ordered Cd0.5Hg0.25Zn0.25S (P3m1, No. 156) was studied in DFT-PBEsol, where its lowest optical phonon at the zone centre (negative if imaginary) equals 25.46 cm⁻¹.
ordered ZrTaSe0.75S0.25 (I4mm, No. 107) was studied in r2SCAN+D3(BJ), where its lowest optical phonon at the zone centre (negative if imaginary) equals 67.50 cm⁻¹.
Within PET-OMat-S (machine-learned potential), NaRuF6 (R-3, No. 148) (+1% biaxial strain in (0001), no Poisson relaxation) (remark: doubtful: it relaxed to a cell whose proportions differ from the given one's by over 8%) is found to have a lowest optical phonon at the zone centre (negative if imaginary) of 44.24 cm⁻¹.
Within DFT-HSE06, Sr2CdSb2 (Cmc21) (-0.5% uniaxial strain along [001]) is found to have a lowest optical phonon at the zone centre (negative if imaginary) of 52.28 cm⁻¹.
Within DFT-HSE06, Hf2InN (P63/mmc) (+1% biaxial strain in the (11-20) plane) is found to have a lowest optical phonon at the zone centre (negative if imaginary) of 49.56 cm⁻¹.
Within DFT-PBEsol, NbAuAl (P63/mmc) is found to have a lowest optical phonon at the zone centre (negative if imaginary) of 70.50 cm⁻¹, a resistivity from phonons at 300 K (in the basal plane) of 62.94 μΩ cm, a resistivity from phonons at 300 K (along c) of 43.65 μΩ cm, an electron-phonon coupling constant λ of 0.488 and an electrons' mean free path at 300 K of 3.308 nm.
ZrSe2Br2 (C2/m, No. 12) ((001) biaxial strain, ε = -1.2%) was studied in r2SCAN+D3(BJ), where its lowest optical phonon at the zone centre (negative if imaginary) equals 56.51 cm⁻¹.
Within DFT-r2SCAN, ordered Hg0.2Zn0.8Te (R3m, No. 160) (uniaxial [1-100] strain of +3%) is found to have a lowest optical phonon at the zone centre (negative if imaginary) of 20.70 cm⁻¹.
SrCoO6I (P312, No. 149) was studied in DFT-PBEsol, where its lowest optical phonon at the zone centre (negative if imaginary) equals 124.0 cm⁻¹.
Within PET-MAD-S 1.6+D3(BJ) (machine-learned potential), CsK2F3 (P-3m1, No. 164) is found to have a lowest optical phonon at the zone centre (negative if imaginary) of 62.44 cm⁻¹.
Within EAM (force field), Ti3Co2Cu (P4/mmm, No. 123) ((001) biaxial strain, ε = +3%) is found to have a lowest optical phonon at the zone centre (negative if imaginary) of 127.7 cm⁻¹.
Within DFT-r2SCAN, TaNb2 (Cmcm) is found to have a lowest optical phonon at the zone centre (negative if imaginary) of 92.15 cm⁻¹.
Al3B3As4Sb2 (P3m1, No. 156) ((0001) biaxial strain, ε = +1.5%) was studied in DFT-r2SCAN, where its lowest optical phonon at the zone centre (negative if imaginary) equals 44.39 cm⁻¹.
In4Al2P3Sb3 (P3m1, No. 156) (uniaxial [11-20] strain of -1.6%) was studied in MACE-MPA-0 (machine-learned potential), where its lowest optical phonon at the zone centre (negative if imaginary) equals 25.43 cm⁻¹.
ordered Sr0.5Ba0.5O2 (C2, No. 5) (lattice parameters set to SrCaO4 values) was studied in r2SCAN+D3(BJ)-ATM (remark: doubtful: this method may have relaxed the cell to another structure than the given one), where its lowest optical phonon at the zone centre (negative if imaginary) equals 65.62 cm⁻¹ and its mean electronic relative permittivity equals 3.450.
Within DFT-r2SCAN, T-yttrium orthoniobate (+2.4% biaxial strain in (001), no Poisson relaxation) is found to have a lowest optical phonon at the zone centre (negative if imaginary) of 119.0 cm⁻¹, a mean electronic relative permittivity of 4.339, a long-wavelength refractive index (mean over directions) of 2.083 and a birefringence (extraordinary less ordinary index) of -0.077.
Within DFT-PBEsol, B7P2Bi3Sb2 (R3m) (at 2.5 GPa) is found to have a lowest optical phonon at the zone centre (negative if imaginary) of 41.00 cm⁻¹.
CdZnGe2As4 (I-4) was studied in DFT (LDA), where its lowest optical phonon at the zone centre (negative if imaginary) equals 53.83 cm⁻¹.
Sn3Ge3Si2 (Pmm2) was studied in PET-OMat-S (machine-learned potential), where its lowest optical phonon at the zone centre (negative if imaginary) equals 41.51 cm⁻¹.
Within optB88-vdW, ZnBiAsSe (R3m, No. 160) (lattice parameters set to ZnInAsSe values) is found to have a lowest optical phonon at the zone centre (negative if imaginary) of 47.11 cm⁻¹.
AgLi2PS4 (I-42m, No. 121) was studied in PET-OMat-S (machine-learned potential), where its lowest optical phonon at the zone centre (negative if imaginary) equals 55.17 cm⁻¹.
AlCo3Ge2 (P6/mmm) was studied in MACE-MPA-0 (machine-learned potential), where its lowest optical phonon at the zone centre (negative if imaginary) equals 130.4 cm⁻¹.
Within DFT-HSE06, B2 rhodium aluminide (Pm-3m, No. 221) ((110) biaxial strain, ε = -3%) is found to have a lowest optical phonon at the zone centre (negative if imaginary) of 269.1 cm⁻¹.
HfTi4ZrN6 (P4/mmm, No. 123) was studied in DFT-PBEsol, where its lowest optical phonon at the zone centre (negative if imaginary) equals 91.74 cm⁻¹, its resistivity from phonons at 300 K (in the basal plane) equals 19.79 μΩ cm, its resistivity from phonons at 300 K (along c) equals 46.92 μΩ cm, its electron-phonon coupling constant λ equals 0.749 and its electrons' mean free path at 300 K equals 3.560 nm.
pyrite-type SiN2 (uniaxial [110] strain of +1.5%) was studied in DFT-r2SCAN, where its lowest optical phonon at the zone centre (negative if imaginary) equals 411.4 cm⁻¹, its mean electronic relative permittivity equals 5.240 and its long-wavelength refractive index (mean over directions) equals 2.289.
ilmenite-type MnNiO3 (R-3, No. 148) ((0001) biaxial strain, ε = -1%) was studied in DFT-HSE06, where its lowest optical phonon at the zone centre (negative if imaginary) equals 196.7 cm⁻¹.
Within SevenNet-l3i5 (machine-learned potential), Sc2O2Se (P-3m1, No. 164) (uniaxial [0001] strain of -2%) is found to have a lowest optical phonon at the zone centre (negative if imaginary) of 122.1 cm⁻¹.
Within PET-OMat-S (machine-learned potential), La2P (Pnnm, No. 58) is found to have a lowest optical phonon at the zone centre (negative if imaginary) of 63.11 cm⁻¹.
Ti6InBi (P-6m2) was studied in HISS, where its lowest optical phonon at the zone centre (negative if imaginary) equals 80.36 cm⁻¹.
Within rev-vdW-DF2, GeS2 (germanium(IV) sulfide) (I-42d, No. 122) (remark: doubtful: it relaxed to a cell whose proportions differ from the given one's by over 8%) is found to have a lowest optical phonon at the zone centre (negative if imaginary) of 96.74 cm⁻¹.
Cd2InPN4 (Pmn2_1, No. 31) was studied in DFT-PBEsol, where its lowest optical phonon at the zone centre (negative if imaginary) equals 71.71 cm⁻¹.
ordered GaP0.25As0.25Sb0.5 (R3m, No. 160) (4.5 GPa) was studied in SevenNet-l3i5 (machine-learned potential), where its lowest optical phonon at the zone centre (negative if imaginary) equals 38.01 cm⁻¹.